AlSb (space group F-43m), Ge atom occupying an Al lattice site (Ge_Al)
functional: DD-RSH-CAM
remark: this method missed its lab check
max. stable charge state q: 1 e
lowest stable net charge: -1 e